Calculated properties

| compound | symmetry | system | functional | remark | isotropic ¹⁷O hyperfine coupling a [MHz] | axial ¹⁷O hyperfine coupling b (A∥ = a + 2b) [MHz] | quadrupole coupling eQVzz/h of ¹⁷O [MHz] | net spin on the atom (in its Voronoi cell) [electrons] |
|---|---|---|---|---|---|---|---|---|
| m-HfO2 | - | Au_Hf, charge 0, spin 1/2, about C1 symmetry, nucleus: O with 3 Hf at 2.06 to 2.16 Å and 1 O at 2.36 Å, 2.36 Å from the atom with the most spin | DD-PBE0 on HSE06 geometries | this charge is never the stable one | -34.0 | -31.0 | -2.46 | 0.184 |
| alpha-quartz SiO2 | P3221 | B on Si's site next to Ga on Si's site, charge -1, spin 1/2, about C1 symmetry, nucleus: O with 1 B at 1.53 Å and 1 Ga at 1.91 Å, with the most spin | PBEsol on HSE06 geometries | - | -27.7 | -104 | -9.35 | 0.694 |